Computed values

| crystal | case | method | remark | binding energy (positive if bound) relative to 4 separate atoms of interstitial H 8.3 Å into the Si (Fermi level at the VBM of Si) [eV] | binding energy (positive if bound) relative to 4 separate atoms of interstitial H 8.3 Å into the Si (Fermi level at mid-gap of Si) [eV] |
|---|---|---|---|---|---|
| Si vacancy with added 4 H near the interface of SiO2 on Si(001) (model 3) | distance from interface 1 into the Si: 3.4 Å | HSE06 | one site in one model; a nearby site is lower; a lower state of another sort isn't counted; includes a wider rearrangement of the stack; not checked against measurements | 6.29 | 8.54 |